First-principles data

In3N2P in P3m1 | PBEsol | DOS within ~0.2 eV of EF: 0.124 states/eV per atom | intraband plasma frequency ωp (E ∥ ab): 2.016 eV | (ρλ)_avg over directions: 66.67 10⁻¹⁶ Ω m² | ρλ figure of merit for basal-plane transport: 54.17 10⁻¹⁶ Ω m²